Calculated properties

## cubic CeRu4P12 (cerium ruthenium phosphide) (Im-3, cubic), neutral P monovacancy (V_{P}), calculated in a cell of 34 atoms
PBEsol results
mean outward relaxation of the nearest neighbours around the defect: 0.028 angstrom
maximum atomic displacement in the host lattice: 0.202 angstrom

## trigonal intermetallic Sc2Rh3Ga (P-3m1, trigonal), neutral Sc monovacancy (V_{Sc}) (site 1 of 3), calculated in a cell of 36 atoms
r2SCAN results
mean outward relaxation of the nearest neighbours around the defect: 0.030 angstrom
maximum atomic displacement in the host lattice: 0.109 angstrom

## trigonal InGaAl4As6 (indium gallium aluminum arsenide) (P3m1, trigonal), neutral antisite Al on the As sublattice (Al_{As}) (site 2 of 6), calculated in a cell of 48 atoms
r2SCAN results
mean outward relaxation of the nearest neighbours around the defect: 0.107 angstrom
maximum atomic displacement in the host lattice: 0.136 angstrom

## Sc2Zn2Sn (P4/mbm), neutral Sn vacancy, 30-atom cell
r2SCAN results
mean outward relaxation of the nearest neighbours around the defect: -0.156 angstrom
maximum atomic displacement in the host lattice: 0.159 angstrom

## orthorhombic SrPb3S4 (strontium lead sulfide) (Cmmm, orthorhombic), neutral Pb monovacancy (V_{Pb}) (site 1 of 2), calculated in a cell of 32 atoms
r2SCAN results
mean outward relaxation of the nearest neighbours around the defect: 0.070 angstrom
maximum atomic displacement in the host lattice: 0.126 angstrom

## orthorhombic CsNpAgS3 (cesium neptunium silver sulfide) (Cmcm, orthorhombic), neutral Cs monovacancy (V_{Cs}), calculated in a cell of 36 atoms
PBEsol results
remark: doubtful: the result may have an error that comes from the set-up or the analysis
mean outward relaxation of the nearest neighbours around the defect: -0.010 angstrom

## trigonal NbW3S5Te3 (P3m1, trigonal), neutral antisite W on the Te sublattice (W_{Te}) (site 1 of 3), calculated in a cell of 36 atoms
r²SCAN+rVV10 results
mean outward relaxation of the nearest neighbours around the defect: -0.287 angstrom
maximum atomic displacement in the host lattice: 0.290 angstrom

## monoclinic Ti2CrTa3C6 (titanium chromium tantalum carbide) (C2/m, monoclinic), neutral antisite Cr on the Ta sublattice (Cr_{Ta}) (site 1 of 2), calculated in a cell of 24 atoms
PBEsol results
mean outward relaxation of the nearest neighbours around the defect: -0.040 angstrom
maximum atomic displacement in the host lattice: 0.098 angstrom